Computed values

compound	symmetry	method	remark	alloy formation enthalpy from the P3121 parent compounds CdTe and CdS [meV per atom]
Cd₃TeS₂	C2, No. 5	LDA	doubtful: it includes the strain energy of another functional's geometry	24.89